orthorhombic CrFe2Si3 in Cmmm, No. 65 was studied in r²SCAN, where its energy of formation equals -0.11 eV per atom.

tetragonal NpNi2Sn2 in I4/mmm, No. 139 was studied in GGA-PBEsol, where its energy of formation equals -0.01 eV per atom.

tetragonal Sc2Ir in I4/mcm, No. 140 was studied in PET-OMAD-S (machine-learned potential), where its energy of formation equals -0.77 eV per atom.

orthorhombic Fe2CoAl2Ga2 in Fmmm, No. 69 (biaxial ε∥ = -3%, (001) plane) was studied in r²SCAN, where its longest distance from Fe to its first shell of neighbours equals 2.449 Å and its strain normal to the (001) plane equals 1.730 %.

Within r²SCAN, Pt6GaSn in Fm-3m (at 9 GPa) is found to have a lattice constant a of 7.852 Å, a density of 18.65 g/cm³, a mean distance to the nearest neighbour of 2.776 Å, a shortest distance from Pt to its first shell of neighbours of 2.776 Å, a longest distance from Pt to its first shell of neighbours of 2.776 Å and a change in volume of -3.469 %.

Within HSE, PtPd5As in P4/mmm (+1.5% biaxial strain in the (001) plane) is found to have a density of states within about 0.2 eV of the Fermi level of 0.369 states/eV per atom.

Within PBEsol+SOC, cubic MgCo2 in Fd-3m, No. 227 (FM configuration) is found to have a density of states within about 0.2 eV of the Fermi level of 1.286 states/eV per atom, a largest spin moment on one atom of 1.450 μB and a largest orbital moment on one atom, in size of 0.080 μB.

orthorhombic Fe5Pt4Pd in Pmmm, No. 47 (pressure: 8 GPa) was studied in GGA-PBEsol, where its net moment equals 1.58 μB per atom.